formula & space group & functional & min. optical phonon freq. at Γ (imag. as negative) [1/cm] \\
\hline
Co2Ag & I4/mmm & vdW-DF-cx & 127.8 \\